DFT results

PBEsol predicts that Y3Ni2Zn in P4/mmm has a lowest optical phonon at the zone centre (negative if imaginary) of 61.64 cm⁻¹. PET-OMat-S (machine-learned potential) predicts that trigonal Au3CuPd2Sn6 in P-3m1 has a lowest optical phonon at the zone centre (negative if imaginary) of 32.88 cm⁻¹. PBEsol gives tetragonal Hf2RhZn in P4/mmm a lowest optical phonon at the zone centre (negative if imaginary) of 89.57 cm⁻¹. PBEsol predicts that tetragonal Al4AuSc5 in P4/mmm has a lowest optical phonon at the zone centre (negative if imaginary) of 59.71 cm⁻¹. MACE-MPA-0 (machine-learned potential) predicts that W7Cr6 in R-3m has a lowest optical phonon at the zone centre (negative if imaginary) of 61.20 cm⁻¹. PBEsol predicts that cubic AuCuHfIn in F-43m has a lowest optical phonon at the zone centre (negative if imaginary) of 105.4 cm⁻¹. MACE-MPA-0+D3(BJ) (machine-learned potential) gives monoclinic As2Ga5P2Sb in C2 a lowest optical phonon at the zone centre (negative if imaginary) of 83.63 cm⁻¹. PET-MAD-S 1.6 (machine-learned potential) gives orthorhombic Cd2HgMg2Te5 in Imm2 a lowest optical phonon at the zone centre (negative if imaginary) of 19.88 cm⁻¹. PBEsol gives tetragonal Ag2InY3 in P4/mmm a lowest optical phonon at the zone centre (negative if imaginary) of 65.76 cm⁻¹. EAM (force field) predicts that tetragonal AuNi2Zr2 in P4/mbm (remark: doubtful: it relaxed to a cell whose proportions differ from the given one's by over 8%) has a lowest optical phonon at the zone centre (negative if imaginary) of 57.64 cm⁻¹. PBEsol predicts that AuAgBiSe3 in P21/m has a lowest optical phonon at the zone centre (negative if imaginary) of 16.95 cm⁻¹. PET-OMat-S (machine-learned potential) predicts that trigonal Fe5Sn in P-3m1 has a lowest optical phonon at the zone centre (negative if imaginary) of 134.4 cm⁻¹.